First-principles data

a near-interface V_O–H defect in the m-HfO2(001)/a-SiO2 stack (within monoclinic HfO2, 0.5 Å away from interface no. 2) was studied in HSE06 (remark: one site in one model; shallow levels aren't counted; the passivant doesn't stay bonded at the defect; includes a wider rearrangement of the stack; its depth differs with its charge), where its equilibrium defect charge state for EF at the monoclinic HfO2 VBM equals 3 e and its stable q for EF = CBM of monoclinic HfO2 equals -1 e.